Computed values

r2SCAN predicts that a NH₂-treated Ga dangling bond (N3 back-bonded) near the Si₃N₄/GaN interface on the polar faces (0.6 Å inside GaN from interface 1, Si₃N₄/GaN on the (0001) Ga face) (remark: one site in one model; the site was built around H, so may be tight; a lower structure may be missing; its depth differs with its charge; not checked against measurements) has a passivation reaction energy (negative if exothermic) exchanging atoms with N2 molecules and H2 molecules (Fermi level at mid-gap of GaN) of -0.57 eV and a passivation reaction energy (negative if exothermic) from NH3, releasing 1/2 H2 (Fermi level at mid-gap of GaN) of 0.41 eV.
HISS gives V_O with NH added, near the amorphous HfO₂/amorphous In₂O₃ interface (0.0 Å deep in a-HfO₂, measured from interface 1) (remark: one site in one model; a lower state of another sort isn't counted; a lower structure may be missing; the passivant doesn't stay bonded at the defect; the defect moves or rebonds away from this site; its depth differs with its charge; not checked against measurements) a passivation reaction energy (negative if exothermic) exchanging atoms with N2 molecules and H2 molecules (Fermi level at mid-gap of amorphous In2O3) of -1.25 eV and a passivation reaction energy (negative if exothermic) from NH3, releasing H2 (Fermi level at mid-gap of amorphous In2O3) of -0.02 eV.
HISS gives an O vacancy with added NH near the interface of HfO2/SiO2 on Si(001) (0.1 Å into the amorphous SiO2 from interface 1, the upper (001) face of Si against SiO2) (remark: one site in one model; not checked against measurements) a passivation reaction energy (negative if exothermic) exchanging atoms with N2 molecules and H2 molecules (Fermi level at mid-gap of Si) of -2.06 eV and a passivation reaction energy (negative if exothermic) from NH3, releasing H2 (Fermi level at mid-gap of Si) of -0.83 eV.
HSE06 gives an O vacancy with added NH near the interface of Al2O3 on As-terminated In0.5Ga0.5As(001) (1.0 Å into amorphous Al₂O₃ from interface 1, the upper As-terminated In₀.₅Ga₀.₅As(001) face against Al₂O₃) (remark: one site in one model; includes a wider rearrangement of the stack; not checked against measurements) a passivation reaction energy (negative if exothermic) exchanging atoms with N2 molecules and H2 molecules (Fermi level at mid-gap of In0.5Ga0.5As) of -2.06 eV and a passivation reaction energy (negative if exothermic) from NH3, releasing H2 (Fermi level at mid-gap of In0.5Ga0.5As) of -0.94 eV.
r2SCAN predicts that a Si dangling bond (backed by two C and one N) with added NH2 near the interface of nitrided SiO2 on 4H-SiC(11-20) (0.7 Å into the 4H-SiC from interface 1) (remark: one site in one model; the site was built around H, so may be tight; a lower structure may be missing; its depth differs with its charge; not checked against measurements) has a passivation reaction energy (negative if exothermic) exchanging atoms with N2 molecules and H2 molecules (Fermi level at mid-gap of 4H-SiC) of -3.06 eV and a passivation reaction energy (negative if exothermic) from NH3, releasing 1/2 H2 (Fermi level at mid-gap of 4H-SiC) of -2.07 eV.